First-principles data

Calculations on the reaction MoCl4* + H* → MoCl3* + HCl* on Mo/Si-terminated tetragonal MoSi2(110) with rev-vdW-DF2 (remark: this method puts whole depositions too far uphill) yield a reaction energy (each species adsorbed separately) of 1.56 eV. Calculations on CCHCHCHC* dissociation to CCHCHCC* and H* on the Al/Co-terminated CoAl(110) surface at a preadsorbed Al coverage of 13.2 nm⁻² (A = 0.91 nm²) with rev-vdW-DF2 (remark: not checked against measurements; the surface itself rearranges) yield a reaction energy (each species adsorbed separately) of 0.36 eV. Calculations on a Ca(Al) center in AlGaSb2 (P-4m2) (alloy with an ordered atomic arrangement) with DD-RSH-CAM (remark: spin-orbit coupling matters here, and is left out; may be too deep; this method missed its lab check) yield a transition level above valence band (0/-1) of 0.20 eV and a transition level below conduction band (0/-1) of 0.96 eV. With DFT (r2SCAN), we obtain for an O atom (bonded to 3 In and 1 Zn; 2.50 Å from the defect) at an O vacancy holding two H (charge +2; as one H on metal and a hydroxyl; the missing O was bonded to 1 In and 2 Zn; nearest metals Zn at 1.9 Å, Zn at 2.0 Å, In at 2.1 Å, In at 3.3 Å and Ga at 3.4 Å) in amorphous In-Ga-Zn oxide (In:Ga:Zn = 3:1:2) (remark: not checked against measurements; a learned potential made the glass; without the cell's charged background, about 0.2 eV higher per unit of positive charge; with the core hole its sign may differ) an initial-state O 1s binding-energy shift (relative to its element's mean in the defect-free film) of -0.06 eV and an initial-state O 1s binding-energy shift (relative to the same atom without the defect) of 0.10 eV.